Task: estimate the r2SCAN result for Na2RuPdAs2 [P4/nmm].
Answer: RMS Fermi velocity v_F,rms 3.79 10⁵ m/s and ratio of the second-smallest to the smallest plasma frequency 5.7